Computed values

N14 O6 Si17 (P21), compare: mixture | RPBE against the same mixture relaxed again | RPBE energy relative to the mixture of competing phases 27 meV atom⁻¹
Na1 P3 Rh5 (P4/nmm), compare: mixture | RPBE against the same mixture relaxed again | RPBE energy relative to the mixture of competing phases 22 meV atom⁻¹
Be1 K2 S4 Si1 (P2/c), compare: mixture | RPBE against the same mixture relaxed again | RPBE energy relative to the mixture of competing phases -5 meV atom⁻¹
L21 Co2HfSi, compare: mixture | RPBE against the same mixture relaxed again | RPBE energy relative to the mixture of competing phases 142 meV atom⁻¹
Ba9 Ge3 N10 (P63/m), compare: mixture | RPBE against the same mixture relaxed again | RPBE energy relative to the mixture of competing phases 88 meV atom⁻¹
Co2GeSi (P21), compare: mixture | RPBE against the same mixture relaxed again | RPBE energy relative to the mixture of competing phases 34 meV atom⁻¹
N5 Sc5 Ta2 (I4/mmm), compare: mixture | RPBE against the same mixture relaxed again | RPBE energy relative to the mixture of competing phases 72 meV atom⁻¹
As2 Ca6 Se5 Zn2 (R-3m), compare: mixture | RPBE against the same mixture relaxed again | RPBE energy relative to the mixture of competing phases 1 meV atom⁻¹
Al3 H1 O5 (Cc), compare: mixture | RPBE against the same mixture relaxed again | RPBE energy relative to the mixture of competing phases 34 meV atom⁻¹
NiThN2 (I4/mcm), compare: mixture | RPBE against the same mixture relaxed again | RPBE energy relative to the mixture of competing phases 76 meV atom⁻¹
Be1 Bi7 Cu1 Pd15 (P1), compare: mixture | RPBE against the same mixture relaxed again | RPBE energy relative to the mixture of competing phases 58 meV atom⁻¹
C9 Ge1 Si8 (P3m1), compare: mixture | RPBE against the same mixture relaxed again | RPBE energy relative to the mixture of competing phases 62 meV atom⁻¹
Al24 Os1 Re23 Si24 (Amm2), compare: mixture | RPBE against the same mixture relaxed again | RPBE energy relative to the mixture of competing phases 50 meV atom⁻¹
C8 Hf3 Mo4 Ta1 (P63/mmc), compare: mixture | RPBE against the same mixture relaxed again | RPBE energy relative to the mixture of competing phases 34 meV atom⁻¹
Cu1 Sc2 Si1 (Amm2), compare: mixture | RPBE against the same mixture relaxed again | RPBE energy relative to the mixture of competing phases 40 meV atom⁻¹
Ba5 Be1 O66 Ta24 (P1), compare: mixture | RPBE against the same mixture relaxed again | RPBE energy relative to the mixture of competing phases 27 meV atom⁻¹
Fe2 Ge2 La1 (I4/mmm), compare: mixture | RPBE against the same mixture relaxed again | RPBE energy relative to the mixture of competing phases 16 meV atom⁻¹
Ge2 Mo3 Si4 (Fmmm), compare: mixture | RPBE against the same mixture relaxed again | RPBE energy relative to the mixture of competing phases 35 meV atom⁻¹
Fe4 Si1 Sn1 Ti2 (P4/mmm), compare: mixture | RPBE against the same mixture relaxed again | RPBE energy relative to the mixture of competing phases 21 meV atom⁻¹
Hf8 N16 Nd1 Sc7 (R-3m), compare: mixture | RPBE against the same mixture relaxed again | RPBE energy relative to the mixture of competing phases 27 meV atom⁻¹
C1 Ga1 Sn1 Ti2 (R3m), compare: mixture | RPBE against the same mixture relaxed again | RPBE energy relative to the mixture of competing phases 54 meV atom⁻¹
La2N3H3 (C2/m), compare: mixture | RPBE against the same mixture relaxed again | RPBE energy relative to the mixture of competing phases -30 meV atom⁻¹
O1 Sn16 Te15 (Im-3m), compare: mixture | RPBE against the same mixture relaxed again | RPBE energy relative to the mixture of competing phases 70 meV atom⁻¹
Ca5 Ge3 Y1 (Imm2), compare: mixture | RPBE against the same mixture relaxed again | RPBE energy relative to the mixture of competing phases 51 meV atom⁻¹